DFT results

## Sr₂HfRuO₆ (P4/mmm, #123)
SevenNet-0 (machine-learned potential) results
atomic volume: 13 Å³/atom

## VWSe4 (P-6m2)
PBE+D3(BJ) results
atomic volume: 20 Å³/atom